Calculations on Au3VTe4 (space group P-43m) (on the lattice of Ag3VTe4) with HSE06 yield a computed minimum vertical band gap of 1.275 eV.
Calculations on chalcopyrite CGSe (space group No. 122) (uniaxial strain ∥ [100]: +0.8%) with HSE06 yield a computed minimum vertical band gap of 1.347 eV, an E_strain of 0.235 meV per atom and an axial stress under uniaxial loading (tensile positive) of 0.428 GPa. In the lab, unstrained CuGaSe2 (chalcopyrite, I-42d) shows a band gap of 1.68 eV.
Calculations on Mg5ZnSe2Te4 (space group No. 156) with HSE06 yield a computed minimum vertical band gap of 2.381 eV and an orientationally averaged effective hole mass (harmonic average) of 0.432 mₑ.
With LDA, we obtain for CdPb2SeTe2 (space group No. 119) a computed minimum vertical band gap of 0.665 eV.